DFT results

KYLuF7 (space group No. 38)
functional: MS-PBEl
computed band gap: 6.8 eV

SnGeSi (space group No. 164)
functional: r2SCAN+SOC
formation energy: 0.1 eV per atom

Y2CrN (space group No. 166), -1.5% equibiaxial strain in (0001)
functional: DFT-HSE06
density of states within about 0.2 eV of the Fermi level: 0.346 states/eV per atom
spin polarisation near the Fermi level: 15.65 %
largest spin moment on one atom: 4.362 μB
energy relative to the unstrained cell: 5.648 meV/atom
mean in-plane stress, positive in tension: -2.890 GPa

NbPt (space group No. 123)
functional: MS2
volume: 16 Å³ per atom

HfTiZrPd (space group No. 99)
functional: SevenNet-0 (machine-learned potential)
shear modulus (Hill average): 8.35 GPa
Young's modulus (Hill average): 24.53 GPa
elastic constant C11: 140.8 GPa
elastic constant C12: 127.5 GPa
elastic constant C13: 120.5 GPa
elastic constant C33: 147.9 GPa

Mo2PtAg (space group Pmm2)
functional: SevenNet-0 (machine-learned potential)
lowest optical phonon at the zone centre (negative if imaginary): 55.97 cm⁻¹

Hf5BN4 (space group No. 87), at 6 GPa
functional: vdW-DF3-opt1
density of states within about 0.2 eV of the Fermi level: 0.250 states/eV per atom

ω-Zr (space group P6/mmm)
functional: PBEsol+SOC
density of states within about 0.2 eV of the Fermi level: 1.029 states/eV per atom
mean Fermi velocity: 3.176 10⁵ m/s